First-principles data

We ran PET-OMat-S (machine-learned potential) on MgCd₄Te₂Se₃ [P1, No. 1] and found that its wavenumber of the lowest-lying optical phonon at the Brillouin zone centre (negative if imaginary) is 43.53 cm-1.
When BaInGeH [P3m1, No. 156] is calculated with PBEsol, the Debye characteristic temperature from elastic data is 273.4 K.
When ZrNbGe (zirconium niobium germanide) [I4/mmm, No. 139] is calculated with r2SCAN+SOC, the mean atomic volume is 18.6 Å³/atom.
We ran HSE06 on CaIn2SnO6 [R3] (remark: without LO-TO splitting) and found that its top zone-centre optical mode is 628 cm-1.
When TiAs (titanium arsenide) [P6̄m2, No. 187] ((0001) biaxial strain, ε = -2%) is calculated with AM05, the mean atomic volume is 16.5 Å³/atom.
We ran PBEsol on CdSnO₃ (cadmium tin oxide) [R3c, No. 161] and found that its wavenumber of the lowest-lying optical phonon at the Brillouin zone centre (negative if imaginary) is 93.37 cm-1.
We ran HSE06 on CoPt5Cu6 [P-62m] (remark: doubtful) and found that its ΔHf is -0.21 eV/atom.
When the Mg-Y-Cu compound MgYCu₂ [Fm3̄m, No. 225] is calculated with PET-MAD-S 1.6 (machine-learned potential), the B0 is 65 GPa.
When the Mn-Pt-Ga compound MnPt₂Ga [Fm3̄m, No. 225] is calculated with LDA, the D(E) averaged from about 0.2 eV below to about 0.2 eV above EF is 0.565 states/eV per atom, the average Fermi velocity is 5.329 10⁵ m/s, the spin polarization P close to the Fermi level is -23.35 % and the max. atomic spin moment ms is 3.501 μ_B.
We ran LDA on In₃Sn₂PbSb₃ (indium tin lead antimonide) [R3, No. 146] (remark: doubtful: it includes the strain energy of another functional's geometry) and found that its ΔHf is 0.01 eV/atom.
We ran HSE06 on CuAl₃N₂S₂ [P4̄m2, No. 115] and found that its calculated band gap is 1.93 eV.
When Be5Se2Te3 [I-4m2] is calculated with GFN1-xTB (tight binding), the G_VRH is 60.85 GPa, the E_VRH is 147.8 GPa, the elastic modulus C11 is 177.9 GPa, the elastic modulus C12 is 23.41 GPa, the elastic modulus C13 is 57.96 GPa and the elastic modulus C33 is 142.7 GPa.
When the Nb-Co-Ir compound Nb₄Co₅Ir₃ [P2/m, No. 10] is calculated with HSE12s, the calculated band gap is 0.00 eV.
When InAlSb₂ (indium aluminum antimonide) [I4̄2d, No. 122] is calculated with HSE06, the calculated Eg^dir is 1.208 eV.
We ran r2SCAN+D3(BJ) on HfSn2Te6 [R-3] (at 2 GPa) and found that its D(E) averaged from about 0.2 eV below to about 0.2 eV above EF is 0.587 states/eV per atom.
When Zn₅SSe₄ [I4̄m2, No. 119] is calculated with r²SCAN, the ρ is 5.077 g/cc, the average distance from each atom to its closest neighbor is 2.421 Å, the cell parameter a is 3.969 Å, the length of lattice vector c is 28.02 Å and the average distance from the Zn site to its 4 nearest neighbors is 2.430 Å.